Computed values

* ZnCaBa (space group No. 12), (010) surface plane, 4.4 Å thick film: hybrid DFT (HSE06) (remark: doubtful: it includes the strain energy of another functional's geometry) surface energy 0.44 J/m²
* RuMnCrAs (space group No. 216), (110) surface plane, 8.3 Å thick film: DFT (r2SCAN) surface energy 0.92 J/m²
* Ag2BaSiSe2Te2 (space group No. 5), (100) surface plane, 11.0 Å thick film: r2SCAN+rVV10+SOC (remark: doubtful: it includes the strain energy of another functional's geometry) surface energy 0.37 J/m²
* NaPrTiO4 (space group P4/nmm), (100) surface, 3.7 Å film: PET-OMat-S (machine-learned potential) surface energy 0.64 J/m²